Task: estimate the PBEsol result for Ta3In3Al2 intermetallic (P-62m, #189).
Answer: density of states within about 0.2 eV of the Fermi level 0.489 states/eV per atom, shear modulus (Hill average) 46.22 GPa, Young's modulus (Hill average) 123.9 GPa, elastic constant C11 151.4 GPa, elastic constant C12 108.0 GPa and elastic constant C13 105.8 GPa

Q: What does BEEF-vdW give for the yttrium zirconium niobium germanide YZrNb2Ge2 (P4mm, #99)?
A: The density of states within about 0.2 eV of the Fermi level is 0.749 states/eV per atom.

Q: What does rev-vdW-DF2 give for Ta3NbRh4In2 (Amm2)?
A: The density of states within about 0.2 eV of the Fermi level is 0.761 states/eV per atom.

Q: What does MS-PBEl give for AuCd-type MoPt (-0.8% equibiaxial strain in (010))?
A: The density of states within about 0.2 eV of the Fermi level is 0.673 states/eV per atom, the mean Fermi velocity is 3.850 10⁵ m/s, the energy relative to the unstrained cell is 4.310 meV/atom and the mean in-plane stress, positive in tension is -5.439 GPa.

Q: What does r²SCAN give for Ge2C3 (Imma, #74)?
A: The density of states within about 0.2 eV of the Fermi level is 0.137 states/eV per atom.

Q: What does LDA give for the vanadium selenide VSe2 (R-3m, #166)?
A: The density of states within about 0.2 eV of the Fermi level is 0.871 states/eV per atom, the mean Fermi velocity is 2.672 10⁵ m/s and the largest spin moment on one atom is 0.005 μB.

Q: What does PBEsol give for Li5Pd intermetallic (P-62m, #189)?
A: The density of states within about 0.2 eV of the Fermi level is 0.338 states/eV per atom.

Q: What does r²SCAN give for HfTi2IrAu2Al3 (Amm2, #38)?
A: The density of states within about 0.2 eV of the Fermi level is 0.567 states/eV per atom.